Simulation summary

Calculations on tetragonal GdLa₃O in P4/mmm, no. 123 with r²SCAN yield a magnetic moment of 0.00 μ_B/atom. With r²SCAN+U+rVV10, we obtain for rhombohedral MoO₆V₃ in R3, no. 146 a magnetic moment of 0.00 μ_B/atom. Calculations on ScV3O9 in C2/c with r²SCAN yield a magnetic moment of 0.00 μ_B/atom. With r²SCAN, we obtain for monoclinic B₂Ba₂O₅ in P2₁/c, no. 14 a magnetic moment of 0.00 μ_B/atom. Calculations on YFeH4 in Cmcm with r²SCAN+rVV10 yield a magnetic moment of 0.17 μ_B/atom. With r²SCAN, we obtain for hexagonal Pt₂Si₃ in P6₃/mmc, no. 194 a magnetic moment of 0.00 μ_B/atom. With r²SCAN, we obtain for orthorhombic FeNbSi in Pnma, no. 62 a magnetic moment of 0.00 μ_B/atom. Calculations on orthorhombic O₃SrZr in Pnma, no. 62 with r²SCAN yield a magnetic moment of 0.00 μ_B/atom. With r²SCAN, we obtain for antifluorite CMg₂ a magnetic moment of 0.00 μ_B/atom. With r²SCAN, we obtain for rhombohedral HfN₂Ti₂ in R3̄m, no. 166 a magnetic moment of 0.00 μ_B/atom. Calculations on Heusler GeLiNi₂ with r²SCAN (remark: the magnetic order is undecided) yield a magnetic moment of 0.06 μ_B/atom. Calculations on LuO₆RuSr₂ double perovskite with HSE06 yield a magnetic moment of 0.00 μ_B/atom. Calculations on InAlN2 in Pmc21 with r²SCAN yield a magnetic moment of 0.00 μ_B/atom. Calculations on monoclinic MnO₄Pd in P2₁/c, no. 14 with r²SCAN+U yield a magnetic moment of 0.00 μ_B/atom. Calculations on TaVO4 in I41md with r²SCAN yield a magnetic moment of 0.33 μ_B/atom. Calculations on Li2SbSe3 in P-1 with r²SCAN yield a magnetic moment of 0.00 μ_B/atom. Calculations on orthorhombic Fe₂Hf₃Si₃ in Cmcm, no. 63 with r²SCAN yield a magnetic moment of 0.00 μ_B/atom. Calculations on cubic IrSbTe in P2₁3, no. 198 with HSE06+D3 yield a magnetic moment of 0.00 μ_B/atom. With PBEsol, we obtain for cubic BiSnTi₆ in Pm3̄, no. 200 a magnetic moment of 0.00 μ_B/atom. With r²SCAN, we obtain for hexagonal LuSm₃ in P6₃/mmc, no. 194 (remark: 4f moments left out) a magnetic moment of 0.00 μ_B/atom. Calculations on tetragonal P₃Pt₄Th₂ in I4̄m2, no. 119 with r²SCAN yield a magnetic moment of 0.00 μ_B/atom. With r²SCAN, we obtain for tetragonal InS₄Sb in I4̄, no. 82 a magnetic moment of 0.00 μ_B/atom. Calculations on rhombohedral CuFeO₃ in R3̄, no. 148 with r²SCAN+U+rVV10 yield a magnetic moment of 0.60 μ_B/atom. Calculations on hexagonal Cr₃O₈Zn₂ in P6₃mc, no. 186 with HSE06 (remark: the magnetic order is undecided) yield a magnetic moment of 0.46 μ_B/atom.